Within RPBE//r²SCAN+rVV10, the reaction Mg* + F* + CH4(g) → Mg(CH3)* + HF(g) at a top Mg atom (originally bonded to 3 O and 3 F) on fluorinated MgO(111), with 13.1 F per nm² (surface area of 1.22 nm² per cell) (remark: not checked against measurements) is found to have a reaction energy of ligand uptake of 3.20 eV.